Calculated properties

Crystal  Case  Theory  Remark  Energy with respect to the bulk monoclinic (P21/c) phase and isolated H2O at 0 K [meV per cation]
free-standing (101) slab of tetragonal (P42/nmc) Hf0.5Zr0.5O2 with 5 cation layers  indexed with a = 3.6 Å, b = 3.6 Å, c = 5.2 Å, alternating Hf/Zr layers, coverage of 4 H2O per 45 Å² surface cell on each side  LDA on r2SCAN+rVV10 geometries  not checked against measurements; it may have no barrier to the lower form; only metastable  -101.1